Calculated properties

r2SCAN+DMFT at 600 K with no U on the anions and a fixed double counting gives CuO7Se2V in P2_1/c, monoclinic (double counting: fixed, bands: r2scan, kelvin: 600, wavelength: 633) (remark: as a metal, which may be false) a calculated paramagnetic-state gap in the dynamical mean-field theory calculation of optical properties of 0.0 eV, a R(633 nm) from DMFT of 15 %, an optical absorption coefficient α at λ = 633 nm (DMFT) of 4.8 per μm, a ratio of DMFT to DFT optical spectral weight up to 0.5 eV of 63 %, a fraction of incident solar energy absorbed by the flat metal surface in DMFT of 86 % and a daylight transmittance of a 10 nm film of the metal from dynamical mean-field theory of 85 %.
PBEsol+DMFT at 600 K with U = 4 eV and no U on the anions gives BFe2O4 warwickite in P2_1/c, monoclinic (u: 4.0, double counting: following, bands: pbesol, kelvin: 600, wavelength: 633) (remark: with a gap that is probably too wide) a calculated paramagnetic-state gap in the dynamical mean-field theory calculation of optical properties of 1.7 eV, a R(633 nm) from DMFT of 13 %, an optical absorption coefficient α at λ = 633 nm (DMFT) of 1.0 per μm, an optical absorption edge of the insulator at α = 5 μm⁻¹ from dynamical mean-field theory of 2.6 eV and a fraction of incident solar energy absorbed by the 200 nm insulating layer in DMFT of 21 %.